| Compound | Symmetry | Functional | Remark | ω_max(Γ) [1/cm] |
|---|---|---|---|---|
| Sc₂Hf₃N₄ | P3̄m1 | PET-OMAD-S (machine-learned potential) | without LO-TO splitting | 570 |